formula & space group & case & method & adsorption energy of oxygen from HSE06 with the D4 dispersion correction [eV] \\
\hline
YAu$_{4}$ & I4/m, no. 87 & (121) face & the study of adsorption in HSE06+D4 (starting from r2SCAN's structures) & 0.64 \\